Simulation summary

With PBEsol+SOC + Landauer transport, we obtain for the Σ51 (1 1 10)[1-10] symmetric tilt grain boundary in bcc W (remark: the same calculation in r2SCAN missed its lab check) an area-normalized resistance of 1.09 fΩ m², a 1 − T̄ (T̄ = mean electron transmission probability) of 47.0 % and a specific Landauer conductance (per unit area) of 0.4316 ×10¹⁵ S/m².